Calculated properties

## scheelite calcium chromate(VI), (114) facet, no spin
r2SCAN meta-GGA results
surface energy: 0.55 J m-2